{"formula": "monoclinic HfTiMo₂", "sg": "P2/m", "xc": "DFT-PBE", "density of states within about 0.2 eV of the Fermi level [states/eV per atom]": 1.121}
{"formula": "trigonal CoNi₂Si₆", "sg": "P-3m1", "case": "+2.25% shear strain between [1-100] and [0001]", "xc": "DFT (LDA)", "density of states within about 0.2 eV of the Fermi level [states/eV per atom]": 0.168, "energy relative to the unstrained cell [meV/atom]": 1.523, "shear stress [GPa]": 1.776}
{"formula": "Cd2OTe", "sg": "P3m1", "xc": "MS2", "density of states within about 0.2 eV of the Fermi level [states/eV per atom]": 0.246}
{"formula": "monoclinic PdNi₃Ge₄", "sg": "Pm", "case": "-2.25% uniaxial strain along [001]", "xc": "DFT-PBEsol", "density of states within about 0.2 eV of the Fermi level [states/eV per atom]": 0.279, "energy relative to the unstrained cell [meV/atom]": 2.911, "uniaxial stress, positive in tension [GPa]": -2.808}